First-principles data

Al4Sb3As (P-43m); MACE-MPA-0 (machine-learned potential); arithmetic mean of the Voigt and Reuss shear moduli 26.69 GPa; Hill-averaged Young's modulus 69.03 GPa; C11 79.96 GPa; C12 43.44 GPa; C44 34.43 GPa; Poisson's ratio (Voigt–Reuss–Hill average) 0.293